Relaxed structures from a DFT study of Cl on C's site next to Ga on Si's site in SiC (P63mc)

They can include metastable forms and reference structures, such as a clean host or a free molecule. Learned potentials proposed many of the starting structures, and made any amorphous part.

A periodic cell (C199ClGaSi199), relaxed in r2SCAN:
400
Lattice="15.3893 0 0 -7.6947 13.3275 0 0 0 20.1545" pbc="T T T"
Si -1.54 7.999 -0.001
Si 1.539 7.999 -0.001
Si -3.08 10.663 0.001
Si 0 10.663 0
Si 3.079 10.663 0.001
C 1.647 2.731 1.838
C 13.742 2.731 1.838
C 7.694 13.201 1.838
C 3.079 0.005 1.884
C 6.156 0.001 1.888
C 9.232 0.001 1.888
C 12.309 0.005 1.884
C 4.639 2.67 1.885
C 7.694 2.667 1.885
C 10.75 2.67 1.885
C 0 5.332 1.894
C 6.159 5.333 1.884
C 9.229 5.333 1.884
C 3.092 5.351 1.885
C 12.297 5.351 1.885
C -1.54 8 1.89
C 1.539 8 1.89
C 4.619 7.998 1.886
C 7.694 7.988 1.875
C 10.77 7.998 1.886
C 6.148 10.642 1.883
C 9.241 10.642 1.883
C -3.08 10.662 1.891
C 0 10.663 1.889
C 3.079 10.663 1.891
Ga 0 1.774 2.164
Si 3.099 1.788 2.494
Si 6.165 1.778 2.514
Si 9.224 1.778 2.514
Si 12.29 1.788 2.494
Si 4.625 4.448 2.512
Si 7.694 4.444 2.516
Si 10.764 4.448 2.512
Si -1.561 4.459 2.495
Si 1.561 4.459 2.495
Si -3.086 7.12 2.515
Si 0 7.114 2.518
Si 3.086 7.12 2.515
Si 6.157 7.109 2.516
Si 9.231 7.109 2.516
Si -4.619 9.768 2.528
Si -1.54 9.778 2.52
Si 1.54 9.778 2.52
Si 4.618 9.768 2.528
Si 7.694 9.759 2.513
Si -6.151 12.418 2.505
Si -3.079 12.44 2.519
Si 0 12.439 2.519
Si 3.079 12.44 2.519
Si 6.151 12.418 2.505
C 3.104 1.781 4.411
C 6.166 1.775 4.413
C 9.223 1.775 4.413
C 12.285 1.781 4.411
C 4.623 4.447 4.414
C 7.694 4.441 4.414
C 10.766 4.447 4.414
C -1.553 4.48 4.41
C 1.553 4.48 4.41
C -3.082 7.123 4.413
C 0 7.114 4.415
C 3.082 7.123 4.413
C 6.153 7.102 4.414
C 9.235 7.102 4.414
C 7.694 9.732 4.396
C -4.619 9.764 4.422
C -1.539 9.778 4.416
C 1.539 9.778 4.416
C 4.619 9.764 4.422
C -6.101 12.423 4.388
C -3.075 12.442 4.415
C 0 12.44 4.415
C 3.074 12.442 4.416
C 6.101 12.423 4.388
Cl 0 1.765 4.513
Si 4.655 2.675 5.045
Si 7.694 2.667 5.04
Si 10.734 2.675 5.045
Si 6.162 5.336 5.041
Si 9.227 5.336 5.041
Si 0 5.353 5.048
Si 3.108 5.369 5.044
Si 12.281 5.369 5.044
Si -4.622 8.003 5.041
Si -1.542 8.006 5.039
Si 1.541 8.006 5.039
Si 4.622 8.003 5.041
Si 7.694 7.984 5.037
Si -3.087 10.659 5.039
Si 0 10.664 5.039
Si 3.086 10.659 5.039
Si -4.612 13.317 5.044
Si -1.537 13.323 5.04
Si 1.537 13.323 5.04
Si 4.612 13.317 5.044
Si 6.189 10.649 5.07
Si 9.2 10.649 5.07
Si 1.828 2.842 5.159
Si 13.561 2.842 5.159
Si 7.694 12.646 5.291
C 3.076 -0.001 6.93
C 6.156 0.001 6.929
C 9.233 0.001 6.929
C 12.313 -0.001 6.93
C 4.626 2.667 6.934
C 7.694 2.665 6.929
C 10.763 2.667 6.934
C 0 5.336 6.93
C 3.085 5.338 6.933
C 6.157 5.33 6.931
C 9.231 5.33 6.931
C 12.304 5.338 6.933
C -1.54 7.999 6.928
C 1.539 7.999 6.928
C 4.615 7.989 6.931
C 7.694 7.994 6.932
C 10.774 7.989 6.931
C -3.073 10.664 6.929
C 0 10.664 6.928
C 3.072 10.664 6.929
C 0 0.025 6.997
C 1.561 2.684 6.959
C 13.828 2.684 6.959
C -6.121 10.631 6.958
C 6.121 10.631 6.958
Si 7.694 11.513 7.516
Si 1.541 0.885 7.573
Si 4.619 0.886 7.562
Si 7.694 0.888 7.56
Si 10.769 0.886 7.562
Si 13.848 0.885 7.573
Si 0 3.568 7.569
Si 3.111 3.575 7.589
Si 6.163 3.556 7.565
Si 9.226 3.556 7.565
Si 12.278 3.575 7.589
Si -1.544 6.229 7.563
Si 1.543 6.229 7.563
Si 4.623 6.225 7.564
Si 7.694 6.222 7.561
Si 10.766 6.225 7.564
Si -3.083 8.888 7.559
Si 0 8.888 7.559
Si 3.083 8.888 7.559
Si 6.147 8.875 7.572
Si 9.242 8.875 7.572
Si -4.613 11.537 7.568
Si -1.539 11.55 7.557
Si 1.538 11.55 7.557
Si 4.612 11.537 7.568
C 7.694 11.537 9.45
C 1.543 0.891 9.461
C 4.618 0.89 9.456
C 7.694 0.889 9.455
C 10.771 0.89 9.456
C 13.845 0.891 9.461
C 0 3.554 9.455
C 3.084 3.559 9.469
C 6.157 3.554 9.458
C 9.232 3.554 9.458
C 12.305 3.559 9.469
C -1.54 6.22 9.456
C 1.539 6.22 9.456
C 4.618 6.219 9.458
C 7.694 6.217 9.457
C 10.771 6.219 9.458
C -3.079 8.885 9.455
C 0 8.886 9.454
C 3.079 8.885 9.455
C 6.156 8.877 9.465
C 9.232 8.877 9.465
C -4.615 11.552 9.462
C -1.539 11.551 9.454
C 1.538 11.551 9.454
C 4.615 11.552 9.462
Si 1.541 2.663 10.083
Si 4.622 2.664 10.085
Si 7.694 2.664 10.08
Si 10.766 2.664 10.085
Si 13.848 2.663 10.083
Si -3.081 5.337 10.086
Si 0 5.334 10.08
Si 3.08 5.337 10.086
Si 6.157 5.332 10.081
Si 9.232 5.332 10.081
Si -4.618 7.997 10.082
Si -1.54 8 10.078
Si 1.54 8 10.078
Si 4.618 7.997 10.082
Si 7.694 7.993 10.085
Si -3.079 10.663 10.079
Si 0 10.663 10.077
Si 3.078 10.663 10.079
Si 6.161 10.66 10.076
Si 9.228 10.66 10.076
Si -4.615 13.326 10.083
Si -1.538 13.326 10.078
Si 1.538 13.326 10.078
Si 4.614 13.326 10.083
Si 7.694 13.314 10.069
C 3.079 0 11.97
C 6.156 -0.001 11.966
C 9.233 -0.001 11.966
C 12.31 0 11.97
C -1.539 2.667 11.968
C 1.539 2.667 11.968
C 4.618 2.665 11.97
C 7.694 2.665 11.967
C 10.771 2.665 11.97
C -3.078 5.333 11.97
C 0 5.331 11.967
C 3.077 5.333 11.97
C 6.155 5.331 11.968
C 9.233 5.331 11.968
C -4.616 7.996 11.969
C -1.539 7.997 11.966
C 1.538 7.997 11.966
C 4.615 7.996 11.969
C 7.694 7.995 11.972
C -6.154 10.66 11.968
C -3.077 10.662 11.968
C 0 10.662 11.966
C 3.076 10.662 11.968
C 6.154 10.661 11.968
C -7.695 13.326 11.963
Si 0 1.774 12.595
Si 3.078 1.776 12.598
Si 6.157 1.775 12.598
Si 9.232 1.775 12.598
Si 12.311 1.776 12.598
Si -1.539 4.443 12.598
Si 1.538 4.443 12.598
Si 4.617 4.443 12.598
Si 7.694 4.442 12.598
Si 10.772 4.443 12.598
Si -3.078 7.111 12.599
Si 0 7.11 12.597
Si 3.077 7.111 12.599
Si 6.155 7.109 12.599
Si 9.234 7.109 12.599
Si -4.617 9.774 12.597
Si -1.539 9.774 12.598
Si 1.538 9.774 12.598
Si 4.616 9.774 12.597
Si 7.694 9.774 12.596
Si -6.157 12.437 12.595
Si -3.078 12.438 12.598
Si 0 12.438 12.597
Si 3.077 12.438 12.598
Si 6.156 12.437 12.595
C 0 1.777 14.49
C 3.078 1.778 14.492
C 6.156 1.776 14.491
C 9.232 1.776 14.491
C 12.311 1.778 14.492
C -1.539 4.443 14.492
C 1.538 4.443 14.492
C 4.616 4.443 14.491
C 7.694 4.442 14.492
C 10.772 4.443 14.491
C -3.077 7.11 14.492
C 0 7.109 14.492
C 3.076 7.11 14.492
C 6.154 7.108 14.493
C 9.234 7.108 14.493
C -4.615 9.773 14.491
C -1.538 9.774 14.493
C 1.538 9.774 14.493
C 4.614 9.773 14.491
C 7.694 9.773 14.491
C -6.156 12.439 14.49
C -3.077 12.439 14.493
C 0 12.439 14.492
C 3.077 12.439 14.493
C 6.155 12.439 14.49
Si 0 -0.001 15.113
Si 3.078 -0.001 15.113
Si 6.156 -0.001 15.115
Si 9.233 -0.001 15.115
Si 12.311 -0.001 15.113
Si -1.539 2.666 15.113
Si 1.539 2.666 15.113
Si 4.618 2.665 15.111
Si 7.694 2.665 15.113
Si 10.771 2.665 15.111
Si -3.078 5.334 15.111
Si 0 5.332 15.114
Si 3.077 5.334 15.111
Si 6.155 5.332 15.113
Si 9.233 5.332 15.113
Si -4.616 7.998 15.114
Si -1.539 7.998 15.116
Si 1.538 7.998 15.116
Si 4.616 7.998 15.114
Si 7.694 7.997 15.113
Si -6.154 10.661 15.111
Si -3.078 10.662 15.115
Si 0 10.662 15.116
Si 3.077 10.662 15.115
Si 6.154 10.661 15.111
C 3.078 0 17.002
C 6.156 0 17.003
C 9.233 0 17.003
C 12.31 0 17.002
C -1.541 2.667 17.002
C 1.54 2.667 17.002
C 4.62 2.665 16.996
C 7.694 2.665 17.001
C 10.768 2.665 16.996
C -3.079 5.336 16.998
C 0 5.333 17.003
C 3.078 5.336 16.998
C 6.155 5.331 17.001
C 9.233 5.331 17.001
C -4.616 7.997 17.002
C -1.539 7.998 17.005
C 1.538 7.998 17.005
C 4.615 7.997 17.002
C 7.694 7.996 17.001
C -6.153 10.66 16.996
C -3.078 10.662 17.004
C 0 10.663 17.005
C 3.077 10.662 17.004
C 6.152 10.66 16.996
C -7.695 13.326 17.001
Si 1.539 0.888 17.63
Si 4.618 0.889 17.631
Si 7.694 0.888 17.633
Si 10.771 0.889 17.631
Si 13.85 0.888 17.63
Si 0 3.556 17.63
Si 3.086 3.559 17.619
Si 6.157 3.555 17.63
Si 9.232 3.555 17.63
Si 12.303 3.559 17.619
Si -1.54 6.221 17.633
Si 1.539 6.221 17.633
Si 4.618 6.222 17.63
Si 7.694 6.219 17.629
Si 10.771 6.222 17.63
Si -3.078 8.886 17.635
Si 0 8.886 17.636
Si 3.078 8.886 17.635
Si 6.155 8.884 17.63
Si 9.234 8.884 17.63
Si 7.694 11.541 17.62
Si -4.617 11.55 17.633
Si -1.54 11.551 17.635
Si 1.539 11.551 17.635
Si 4.617 11.55 17.633
C 1.539 0.89 19.526
C 4.619 0.891 19.526
C 7.694 0.889 19.529
C 10.77 0.891 19.526
C 13.85 0.89 19.526
C 0 3.556 19.527
C 3.099 3.568 19.504
C 6.16 3.556 19.524
C 9.229 3.556 19.524
C 12.29 3.568 19.504
C -1.541 6.221 19.53
C 1.54 6.221 19.53
C 4.621 6.224 19.525
C 7.694 6.218 19.522
C 10.768 6.224 19.525
C -3.079 8.886 19.531
C 0 8.886 19.531
C 3.078 8.886 19.531
C 6.155 8.881 19.523
C 9.234 8.881 19.523
C 7.694 11.526 19.503
C -4.618 11.55 19.529
C -1.54 11.551 19.531
C 1.539 11.551 19.531
C 4.617 11.55 19.529
Si 3.079 0.001 20.148
Si 12.309 0.001 20.148
Si 1.572 2.685 20.12
Si 4.626 2.669 20.146
Si 7.694 2.667 20.149
Si 10.763 2.669 20.146
Si 13.817 2.685 20.12
Si 3.086 5.339 20.147
Si 6.158 5.333 20.148
Si 9.231 5.333 20.148
Si 12.303 5.339 20.147
Si 7.694 7.993 20.146
Si 7.694 13.288 20.124
Si 6.156 0.001 20.152
Si 9.233 0.001 20.152
Si 0 5.333 20.151
Si 4.619 7.998 20.152
Si 10.77 7.998 20.152
Si 6.154 10.653 20.151
Si 9.234 10.653 20.151
